Calculated properties

When LaPdPb in P-62m is calculated with DFT (PBE), the volume is 25.5 Å³ per atom.

When GdO(OH) in Pmn21 (compare: structure) is calculated with RPBE, the DFT-RPBE band gap energy E_g is 3.26 eV.

When Ti3Pb in Pm-3m is calculated with DFT (PBE), the formation energy per atom is -0.03 eV atom⁻¹.

When La8Ru3I4 in R-3m is calculated with r2SCAN+rVV10, the magnetic moment is 0.00 μB/atom.

We ran r2SCAN+U on NaMn2O4 in Cmcm and found that its volume is 9.8 Å³ per atom.

We ran r2SCAN meta-GGA on Ti2SeS2 in Immm and found that its volume is 18.5 Å³ per atom.

When NaMnF4 in P21/c is calculated with r2SCAN+U+rVV10, the computed band gap is 2.10 eV.

When Cs2PbCrCl6 in C2/c is calculated with PBEsol+DMFT at 600 K, paramagnetic, the largest long-lived local moment of the paramagnet along a single axis from dynamical mean-field theory is 3.9 μ_B.

We ran DFT (PBE) on B2 TiFe and found that its bulk modulus is 194 GPa.

We ran r2SCAN+U on quadruple perovskite GdCu3Fe4O12 and found that its modulus of rigidity is 101.8 GPa and its Young modulus is 263 GPa.

When ThMnAl2 in Cmcm is calculated with r2SCAN meta-GGA, the formation energy per atom is -0.36 eV atom⁻¹.

We ran r2SCAN meta-GGA on Mn6PdAu2 in Immm and found that its magnetic moment is 0.00 μB/atom.

When PtC6Te2 in P-3m1 is calculated with r2SCAN+rVV10, the formation energy per atom is -0.08 eV atom⁻¹.

We ran r2SCAN meta-GGA on LiFeCoGe in F-43m and found that its formation energy per atom is -0.16 eV atom⁻¹.

We ran HSE06 hybrid DFT on KNaF2 in I41/amd and found that its computed band gap is 8.04 eV.

When LuY2O4I in Amm2 is calculated with HSE06 hybrid DFT, the computed minimum direct energy gap is 5.58 eV and the theoretical density is 6.47 g/cm³.